1. lead hydride PbH4 [C2/c, #15], external pressure of 2 GPa: rev-vdW-DF2 average electron effective mass 0.59 m_0